First-principles data

- orthorhombic HfTi3C4(201) surface (Cmmm, No. 65): r2SCAN ΔE_CO* (r2SCAN) -1.55 eV
- monoclinic Cs3Hg4(20-1) surface (C2/m, No. 12): r2SCAN+rVV10 electron work function 1.76 eV
- Ca7ScTa32O88 (P312): r2SCAN (remark: the magnetic order is undecided) magnetic moment per atom 0.01 μB/atom
- Zr2CoGe2 (C2/m), (20-1) surface: r2SCAN surface energy γ 1.57 J/m²
- Sc6Pd7Ga16 (Fm-3m), (111) surface: r2SCAN surface energy γ 1.23 J/m²
- MgCuP (Pnma): r2SCAN+rVV10 magnetic moment per atom 0.00 μB/atom
- monoclinic Sc2FeSi2 (C2/m, No. 12): r2SCAN degree of elongation of the equilibrium particle shape 1.16, ECS flatness 1.167, Wulff area ratio A_{hkl}/A_total for the dominant form 23 %, Wulff-averaged surface energy 1.58 J/m², energy of formation for a particle 5 nanometres in size -0.511 eV atom⁻¹, Wulff shape sphericity Ψ 0.92
- monoclinic K2CrO3 (C2/c, No. 15): r2SCAN bulk modulus B 61 GPa
- monoclinic Gd3Ta12SbO36 (Cm, No. 8): r2SCANh Eg (r2SCANh) 3.94 eV
- trigonal La4Se2I3 (P-3m1, No. 164): r2SCAN+rVV10 formation energy from the elements -1.84 eV atom⁻¹
- tetragonal Ca5Pd2Bi (I4/mcm, No. 140): r2SCAN bulk modulus B 38 GPa
- trigonal zinc perrhenate (P-3m1, No. 164): G0W0 from r2SCAN calculated G0W0 band gap 6.85 eV